We ran r2SCAN+rVV10 on CsRb2InBr4 [P2/m] and found that its mean electron mass is 0.63 m_e.

When In2H2IBr3 [P3m1] (in the unit cell of Sc2H2IBr3) is calculated with r2SCAN+D3(BJ), the density of states within about 0.2 eV of the Fermi level is 0.154 states/eV per atom.

When PbGeAs2 [I-42d] is calculated with DFT (r2SCAN) (remark: doubtful: differences from other cells or methods may come from unequal k-meshes, smearings or other settings; without LO-TO splitting), the top optical phonon is 268 cm-1.

We ran rMS-RPBEl on LaNi4Zn2 [I4/mmm] (remark: doubtful: it includes the strain energy of another functional's geometry) and found that its energy of formation is -0.2 eV/atom.

We ran DFT (PBEsol) on In4AlN5 [I-4m2] (remark: doubtful: the gap is so narrow that the bands may be crossed or inverted) and found that its computed band gap is 0.1 eV.

We ran PET-OMAD-S (machine-learned potential) on Zr2AlN [R-3m] and found that its volume is 16 Å³/atom.

When Sr5Sb2OTe [P4/mmm] (in the unit cell of Ba5Sb2OTe) is calculated with SevenNet-0 (machine-learned potential), the lowest optical phonon at the zone centre (negative if imaginary) is -115.0 cm⁻¹.

We ran PET-OMat-S (machine-learned potential) on TaNbP2 [Pmm2] and found that its energy of formation is -1.0 eV/atom.

When HfMo2SiC4 [P3m1] (on the lattice of TiMo2SiC4) is calculated with r2SCAN+SOC, the density of states within about 0.2 eV of the Fermi level is 0.195 states/eV per atom.

When CdHg3Zn2Se6 [P3m1] is calculated with Stillinger-Weber (force field), the bulk modulus is 57 GPa.

We ran DFT (r2SCAN) on MgCd2SeTe2 [P3m1] and found that its volume is 32 Å³/atom.

We ran mBEEF on LaAgSb2 [P4/nmm] and found that its density of states within about 0.2 eV of the Fermi level is 0.217 states/eV per atom.